| formula | symmetry | method | colour CIELAB (L*) | colour CIELAB (a*) | colour CIELAB (b*) | colour CIELAB (C*) |
|---|---|---|---|---|---|---|
| GaAu | Pnma, orthorhombic | r²SCAN | 89 | 0.00 | 0.00 | 0.00 |